First-principles data

HSE06-D3(BJ)//r2SCAN+rVV10 run on Cl-covered Si(001)-2×1, reaction SiH3(g) + Cl* → SiH3Cl(g) (abstraction by a radical) at a surface Si atom, 2.36 nm² cell (remark: not checked against measurements) finished: adsorption energy before reaction (negative if bound) = -0.18 eV, reaction energy (from the separated reactants to the separated products) = -0.50 eV, reaction energy (from the separated reactants to the adsorbed products, before desorption) = -0.84 eV, desorption energy of the gaseous product = 0.33 eV